Computed values

transition-state theory on rev-vdW-DF2//r²SCAN+rVV10 run on α-cristobalite SiO2(101) with 4.9 Cl per nm², etch step (*O)2SiCl2 + HCl(g) + H2O(g) → (*O)SiCl3 + *OH + H2O(g) (HCl breaking the Si-O back bond, with H2O as the proton's relay; once the site has reacted with 1 HCl), 1.63 nm² cell (remark: r2SCAN+rVV10 missed its lab check on barriers) finished: log10 of the rate constant of crossing the barrier in s⁻¹ (from the adsorbed state, 25 °C) = -15.3, log10 of the rate constant of crossing the barrier in s⁻¹ (from the adsorbed state, 250 °C) = -4.7, log10 of the rate constant of crossing the barrier in s⁻¹ (from the adsorbed state, 600 °C) = 0.8
transition-state theory on HSE06-D3(BJ)//r²SCAN+rVV10 run on β-Si3N4(0001) with 6.0 NH2 and 6.0 NH per nm², etch step (*N)SnF3 + HCl(g) → *NH + SnClF3(g) (HCl breaking the last Sn-N back bond; once the site has reacted with 2 HF; Sn in place of the reacting Si atom; the site also has a dative bond to *NH; the site also has a dative bond to *NH2), 1.50 nm² cell (remark: r2SCAN+rVV10 missed its lab check on barriers; a higher saddle may lie on the way; a proton is already shared or passed in the adsorbed state; the products lie above the transition state; the saddle covers only a later part of the step) finished: log10 of the rate constant of crossing the barrier in s⁻¹ (from the adsorbed state, 25 °C) = -10.5, log10 of the rate constant of crossing the barrier in s⁻¹ (from the adsorbed state, 250 °C) = -0.5, log10 of the rate constant of crossing the barrier in s⁻¹ (from the adsorbed state, 600 °C) = 4.9